Calculated properties

formula & symmetry & case & method & remark & result \\
\hline
gas-phase dissociative electron attachment e⁻ + iPr → CMe2⁻ + H & - & parent molecule: isopropyl radical & r2SCAN-D4//ωB97X-D3(BJ) & not checked against measurements & thermodynamic threshold energy at 0 K 4.08 eV \\
gaseous AlMe2(tBu) & - & name: (tert-butyl)dimethylaluminium & r2SCAN-D4//ωB97X-D3(BJ) & this method's mean absolute error is over its lab check's limit & IP_vert 8.14 eV \\
a-InGaZnO4 at a low density of 5.53 g/cm³ & - & In atom (bonded to 5 O; 2.48 Å from the defect) at an O vacancy (charge +2; the missing O was bonded to 1 In, 1 Ga and 1 Zn; nearest metals Zn at 2.4 Å, In at 2.5 Å, Ga at 2.7 Å, Zn at 3.0 Å and In at 3.2 Å) & LAK on r2SCAN geometries & such values missed their lab check, which had only other elements; a learned potential made the glass & C_Q (e²qQ/h) of ¹¹⁵In -291 MHz \\
loss of PF3⁺ from gaseous Ni(CO)3(PF3)⁺ to leave neutral Ni(CO)3 & - & - & ωB97M-V//ωB97X-D3(BJ) & not checked against measurements; the double hybrid and the other functionals disagree & dissociation energy (T = 0 K) 4.55 eV \\
baddeleyite-type HfO2 & - & C_O center, charge +1, spin 1/2, on the O site with 3 Hf at a mean 2.08 Å, about C1 symmetry, nucleus: Hf with 7 O at 2.04 to 2.24 Å, 3.14 Å from the atom with the most spin & HSE06 & the isotropic part lacks core polarization & ¹⁷⁷Hf isotropic hyperfine parameter a_iso 25.8 MHz; b(¹⁷⁷Hf) in A∥ = a + 2b 1.73 MHz \\
neutral C atom interacting with a neutral Zn atom in vacuum & - & lowest electronic state obtained, classical binary collision, repulsive part of the potential only, energy in the centre-of-mass frame & scalar-relativistic CCSD(T) & not checked against measurements & σm at 100 eV 2.04 Å²; σm at 300 eV 1.12 Å²; σm at 1000 eV 0.534 Å²; σm at 3000 eV 0.220 Å² \\
HF adsorbed on bare β-Ga2O3(010) & - & coverage 0.73 per nm², reacted: split into F (on Ga) and H (on O), 1 F-H bond opened & RPBE-D3//r2SCAN+rVV10 & not checked against measurements; the surface is metastable, as it has a lower form & reactive chemisorption energy, gas-phase reference (negative = exothermic) -2.04 eV \\
neutral F atom interacting with a neutral Cl atom in vacuum & - & lowest-energy state found, with respect to the isolated atoms & scalar-relativistic LDA & not checked against measurements & interatomic potential at 0.8 Å 71.19 eV; interatomic potential at 0.9 Å 37.71 eV; interatomic potential at 1 Å 18.88 eV; interatomic potential at 1.1 Å 8.198 eV; interatomic potential at 1.2 Å 2.144 eV; interatomic potential at 1.3 Å -1.223 eV \\
gaseous Sn(hmds)2⁺ & - & doublet, cation of: bis(bis(trimethylsilyl)amido)tin & ωB97X-D3(BJ) & - & Hirshfeld charge of the tin atom 0.69 e; Hirshfeld charge on each bis(trimethylsilyl)amido ligand 0.15 e; net Hirshfeld spin population at the Sn site 0.43; Hirshfeld spin population on each bis(trimethylsilyl)amido ligand 0.27 \\
bare TiN(100) surface & - & (1-ethyl-1,4-cyclohexadiene)(ethylbenzene)ruthenium adsorbed on a full inhibitor layer of bis(dimethylamino)dimethylsilane (bound by SiMe2(NMe2)2 → SiC4H12N* + C2H6N*; 1.1 per nm²), slab cell with a surface area of 1.78 nm² & optB88-vdW//r2SCAN+rVV10 & not checked against measurements; its electronic state is in doubt & adsorption energy for molecular (undissociated) adsorption, negative if favourable -0.97 eV \\
C & Fd-3m & Ti on C's site, neutral, 1e20 defects/cm³ & r2SCAN + T-matrix and Boltzmann transport & this method missed its lab check & drop in κ_lat at T = 300 K 77 %; thermal resistivity increment ΔW (300 K) 1.4 m K/kW \\
4H-SiC & P63mc & C_Si–O_i complex, 4H polytype, charge 0, C1 symmetry, local vibrational mode: the 2nd highest of 6 & HSE06 at r2SCAN's lattice & may lie within the host's longitudinal optical band & ν_harm 1022 cm-1 \\